First-principles data

dangling bond of O3≡Si• type near the Si(110)/SiO$_2$ interface, 4.3 Å into the amorphous SiO2 from interface 2, total charge 0, reaction: Si-H + H2O → Si-OH + H2
functional: HSE06 + transition-state theory with a kT/h prefactor
remark: one path at one site in one model; may include a change elsewhere in the stack; not checked against measurements
log10 of the ZPE-corrected reverse rate constant in s⁻¹ at 125 °C: -14.2
log10 of the ZPE-corrected reverse rate constant in s⁻¹ at 400 °C: -2.9

SiO$_2$ on Si$_{0.75}$Ge$_{0.25}$(001) strained to the silicon lattice, Si dangling bond (backed by two Si and one Ge, a centre of the Pb family) near the interface, 0.9 Å into the Si0.75Ge0.25 from interface 1, total charge 0, reaction: Si-H + H2S → Si-SH + H2
functional: HSE06 + transition-state theory with a kT/h prefactor
remark: one path at one site in one model; the products have a lower arrangement; not checked against measurements
log10 of the ZPE-corrected reverse rate constant in s⁻¹ at 125 °C: -0.9
log10 of the ZPE-corrected reverse rate constant in s⁻¹ at 400 °C: 5.0